First-principles data

Calculations on K2FeP2O7 in P-42_1m with r2SCAN+U and HSE06 yield a strongest infrared line of 1046 cm-1, a strongest infrared line's intensity of 1776 km/mol, a total infrared intensity of 6577 km/mol and a highest polar longitudinal frequency of 1236 cm-1. Calculations on CrP2O6 in C2/c with r2SCAN+U and HSE06 yield a strongest infrared line of 886 cm-1, a strongest infrared line's intensity of 1499 km/mol, a total infrared intensity of 6915 km/mol and a highest polar longitudinal frequency of 1340 cm-1. With r²SCAN, we obtain for LiZn(CO3)(OH) in Pmn21 a strongest infrared line of 1466 cm-1, a strongest infrared line's intensity of 1438 km/mol, a total infrared intensity of 5277 km/mol and a highest polar longitudinal frequency of 3512 cm-1. With r²SCAN, we obtain for wurtzite LaN in P6_3mc a strongest infrared line of 347 cm-1, a strongest infrared line's intensity of 1958 km/mol, a total infrared intensity of 2915 km/mol and a highest polar longitudinal frequency of 539 cm-1. With r2SCAN+U and HSE06, we obtain for Pr2NiO4 in P4_2/ncm a strongest infrared line of 264 cm-1, a strongest infrared line's intensity of 1193 km/mol, a total infrared intensity of 5432 km/mol and a highest polar longitudinal frequency of 690 cm-1. With r²SCAN, we obtain for Tl2P2S6 in Immm a strongest infrared line of 532 cm-1, a strongest infrared line's intensity of 1270 km/mol, a total infrared intensity of 3162 km/mol and a highest polar longitudinal frequency of 669 cm-1. Calculations on Zn2Sn2AsP3 in C2 with r²SCAN yield a strongest infrared line of 316 cm-1, a strongest infrared line's intensity of 608 km/mol, a total infrared intensity of 2171 km/mol and a highest polar longitudinal frequency of 352 cm-1. Calculations on SrBi2O4 in R-3m with r2SCAN+rVV10 and r2SCAN yield a strongest infrared line of 345 cm-1, a strongest infrared line's intensity of 2151 km/mol, a total infrared intensity of 4519 km/mol and a highest polar longitudinal frequency of 696 cm-1. Calculations on P2TeO6F2 in P-3 with r2SCAN+rVV10 and r2SCAN yield a strongest infrared line of 996 cm-1, a strongest infrared line's intensity of 7110 km/mol, a total infrared intensity of 11814 km/mol and a highest polar longitudinal frequency of 1182 cm-1. Calculations on CuInF6 in R-3 with r2SCAN and HSE06 yield a strongest infrared line of 522 cm-1, a strongest infrared line's intensity of 951 km/mol, a total infrared intensity of 2186 km/mol and a highest polar longitudinal frequency of 621 cm-1. Calculations on CrTiF6 in P-1 with r2SCAN+U and HSE06 yield a strongest infrared line of 512 cm-1, a strongest infrared line's intensity of 1049 km/mol, a total infrared intensity of 3557 km/mol and a highest polar longitudinal frequency of 711 cm-1. With r2SCAN+U and HSE06, we obtain for GaVO3 in P6_3/mmc a strongest infrared line of 427 cm-1, a strongest infrared line's intensity of 2027 km/mol, a total infrared intensity of 3902 km/mol and a highest polar longitudinal frequency of 761 cm-1. With r2SCAN+U and HSE06, we obtain for Nd2NiMnO6 in P21/c a strongest infrared line of 443 cm-1, a strongest infrared line's intensity of 1252 km/mol, a total infrared intensity of 8966 km/mol and a highest polar longitudinal frequency of 682 cm-1. With r2SCAN+U+rVV10 and HSE06, we obtain for Mn5CrO12 in C2/m a strongest infrared line of 463 cm-1, a strongest infrared line's intensity of 7943 km/mol, a total infrared intensity of 20061 km/mol and a highest polar longitudinal frequency of 731 cm-1. With r²SCAN, we obtain for BaAgSF in P4/nmm a strongest infrared line of 127 cm-1, a strongest infrared line's intensity of 473 km/mol, a total infrared intensity of 1155 km/mol and a highest polar longitudinal frequency of 353 cm-1. Calculations on NiP4O11 in P2_1/c with r2SCAN+U and HSE06 yield a strongest infrared line of 951 cm-1, a strongest infrared line's intensity of 1301 km/mol, a total infrared intensity of 11484 km/mol and a highest polar longitudinal frequency of 1407 cm-1. With r²SCAN, we obtain for Al2SnO(BO3)2 in R32 a strongest infrared line of 1272 cm-1, a strongest infrared line's intensity of 4561 km/mol, a total infrared intensity of 10447 km/mol and a highest polar longitudinal frequency of 1385 cm-1. Calculations on CsK2PdF5 in P4/mbm with r²SCAN yield a strongest infrared line of 541 cm-1, a strongest infrared line's intensity of 309 km/mol, a total infrared intensity of 1316 km/mol and a highest polar longitudinal frequency of 570 cm-1. With r²SCAN, we obtain for Ba2SrO3 in P-3m1 a strongest infrared line of 140 cm-1, a strongest infrared line's intensity of 2700 km/mol, a total infrared intensity of 4280 km/mol and a highest polar longitudinal frequency of 427 cm-1. Calculations on Rb3Al2(PO4)3 in Cmc2_1 with r²SCAN yield a strongest infrared line of 939 cm-1, a strongest infrared line's intensity of 1945 km/mol, a total infrared intensity of 11572 km/mol and a highest polar longitudinal frequency of 1232 cm-1. With r2SCAN+U and HSE06, we obtain for BiCoO(PO4) in P21/c a strongest infrared line of 1022 cm-1, a strongest infrared line's intensity of 1073 km/mol, a total infrared intensity of 6456 km/mol and a highest polar longitudinal frequency of 1117 cm-1. With r²SCAN, we obtain for YBi3O6 in R-3 a strongest infrared line of 270 cm-1, a strongest infrared line's intensity of 2613 km/mol, a total infrared intensity of 9888 km/mol and a highest polar longitudinal frequency of 630 cm-1. With r²SCAN, we obtain for Na5Hf2F13 in C2/m a strongest infrared line of 458 cm-1, a strongest infrared line's intensity of 465 km/mol, a total infrared intensity of 4107 km/mol and a highest polar longitudinal frequency of 596 cm-1. Calculations on NaAlF4 in Cmcm with r²SCAN yield a strongest infrared line of 607 cm-1, a strongest infrared line's intensity of 341 km/mol, a total infrared intensity of 1690 km/mol and a highest polar longitudinal frequency of 751 cm-1.